Simulation summary

| Compound | Symmetry | Functional | Result |
|---|---|---|---|
| Na2CdSiO4 | Pc | r2SCAN, harmonic | r2SCAN-calculated lowest optical vibrational frequency at Γ (minus sign for imaginary modes) 73 cm-1; maximum Γ-point phonon frequency ω_max (r²SCAN, no non-analytic term correction) 928 cm-1; lowest wavenumber of the cell-doubling phonons calculated with r2SCAN (negative if imaginary) 42 cm-1; highest lattice vibrational frequency from the r2SCAN meta-GGA 967 cm-1; average phonon frequency ⟨ω⟩ calculated with r2SCAN 370 cm-1; high-to-low edge ratio of the lowest-lying vibrational band gap at the r2SCAN level (1 if no gap opens) 1.07 |
| hafnium molybdenum silicide Hf5MoSi4 | P4/m | r2SCAN, harmonic | r2SCAN-calculated lowest optical vibrational frequency at Γ (minus sign for imaginary modes) 97 cm-1; maximum Γ-point phonon frequency ω_max (r²SCAN, no non-analytic term correction) 445 cm-1; lowest wavenumber of the cell-doubling phonons calculated with r2SCAN (negative if imaginary) 64 cm-1; largest imaginary phonon frequency (r2SCAN, given as negative, 0 if none) 0 cm-1; highest lattice vibrational frequency from the r2SCAN meta-GGA 445 cm-1; average phonon frequency ⟨ω⟩ calculated with r2SCAN 221 cm-1 |